First-principles data

With DFT-PBE, we obtain for Sn3Ge3Si4 (space group Imm2) (+1.5% biaxial strain in the (001) plane) a maximum first-shell bond length around germanium of 2.653 Å and an out-of-plane strain ε<sub>⊥</sub> for the (001) orientation of -1.237 %.